## 3C-aluminum nitride, Ge substituting for Al (Ge(Al)), 3.7% Ge
PW91 results
remark: doubtful
total magnetization of the cell: 0.001 Bohr magnetons
maximum local spin moment: 0.000 Bohr magnetons

## (110)-oriented NaCl-type sodium iodide surface, 9.0 Å film
PBE+D3(BJ) results
remark: doubtful: it includes the strain energy of another functional's geometry
surface energy γ: 0.33 J m⁻²